## MoAu6Al in P4/mmm
EAM (force field) results
remark: not the ground state
C44: 40.28 GPa
Poisson's ratio (Voigt–Reuss–Hill average): 0.417
polycrystalline longitudinal sound velocity: 3.327 km/s
speed of sound (shear waves, polycrystal): 1.255 km/s
Debye characteristic temperature from elastic data: 164.5 K

## Rb3LaCl6 in C2/m
WC results
remark: doubtful: it includes the strain energy of another functional's geometry
heat of formation: -2.19 eV per atom

## CaLaGa4 in Imm2
r²SCAN results
density of states N(E) averaged over approximately EF ± 0.2 eV: 0.432 states/eV per atom

## Si3GeSn2 in I-4m2, +3% biaxial strain in the (001) plane
r²SCAN results
E(ε) − E(0): 16.15 meV/atom
mean biaxial stress (tension positive): 3.345 GPa